{"compound": "ZnBe2Te3", "space_group": "Imm2", "method": "r2SCAN+rVV10", "calculated E_gap [eV]": 2.2}
{"compound": "Pb2O3", "space_group": "R-3c", "method": "DFT (r2SCAN)", "magnetization M [Bohr magnetons per atom]": 0.0}
{"compound": "RbKFe2O4", "space_group": "C222_1, No. 20", "method": "DFT (r2SCAN)", "largest site-resolved magnetic moment [Bohr magnetons]": 3.49, "magnetization [T]": 0.00, "energy change from FM to the most stable non-FM ordering [meV per magnetic atom]": -471}
{"compound": "β-Tl3VO4", "space_group": "Imm2", "method": "DFT-PBE", "E_form [eV per atom]": -1.5}
{"compound": "Gd3Mn7Bi10", "space_group": "R-3m, No. 166", "method": "r2SCAN+rVV10", "remark": "the magnetic order is undecided", "largest site-resolved magnetic moment [Bohr magnetons]": 7.10, "magnetization [T]": 1.08, "magnitude of the spin polarization at the Fermi level [%]": 42, "energy change from FM to the most stable non-FM ordering [meV per magnetic atom]": 1}
{"compound": "W3Si4N9", "space_group": "P-6m2, No. 187", "method": "DFT-PBE", "average volume per atom [Å³/atom]": 11}
{"compound": "KCuS", "space_group": "Pnma, No. 62", "method": "r2SCAN+rVV10", "average volume per atom [Å³/atom]": 28}
{"compound": "MnTi2O4", "space_group": "P4_1, No. 76", "method": "r2SCAN+U+rVV10", "density ρ [g/cm³]": 4.43, "energy relative to the most stable decomposition products [meV per atom]": -4, "experiment": "MnTi2O4 (spinel, Fd-3m): density 4.37 g/cm³ (pycnometry)"}
{"compound": "K2ZnO2", "space_group": "Ibam, No. 72", "method": "DFT (r2SCAN)", "bulk modulus B_0 [GPa]": 52}
{"compound": "Tl2Cu2HfTe4", "space_group": "P4_2/mcm, No. 132", "method": "r2SCAN+rVV10", "magnetization M [Bohr magnetons per atom]": 0.0}
{"compound": "LuGeCl7", "space_group": "P-3", "method": "HSEsol", "calculated direct band gap [eV]": 6.02, "density ρ [g/cm³]": 2.61, "energy relative to the most stable decomposition products [meV per atom]": 1}
{"compound": "ReOs3B", "space_group": "P-3m1", "method": "DFT (r2SCAN)", "G [GPa]": 271, "Young's modulus (Y) [GPa]": 665}